Computed values

bismuth vanadium tetraoxide in Ama2, orthorhombic | G0W0 from r2SCAN (with r2SCAN's spin-orbit coupling added) | calculated spin-orbit-corrected G0W0 minimum direct gap 3.87 eV | calculated minimum direct gap minus fundamental gap from G0W0 with spin-orbit coupling 0.21 eV
W2RuC in P63/mmc | DFT-r2SCAN | E_f -0.03 eV atom⁻¹
Fe3Ga5O12 in P-3m1, transition: Néel | r2SCAN fit to orders | Weiss constant from a fit to ordered spin states -1602 K
6H-perovskite Ru2CuBa3O9 in Cmcm, orthorhombic | DFT-r2SCAN | average volume per atom 13.7 Å³ per atom
calcium selenate in P2/c, monoclinic | DD-r2SCANH with spin-orbit coupling | offset of the lowest direct gap above the band gap computed with DD-r²SCANH 0.00 eV
BeMn2Si3 in P4mm, tetragonal | DFT-r2SCAN | bulk modulus B_0 218 GPa
Ca2RhSi in P4/nmm | DFT-r2SCAN | D_calc 2.80 g/cm³ | energy relative to competing phases 186 meV/atom | cohesive energy 4.09 eV atom⁻¹ | density of states at the Fermi level 0.50 per eV per atom
Bi2Mo2O7 in Cc | r2SCAN+U | E_f -1.75 eV atom⁻¹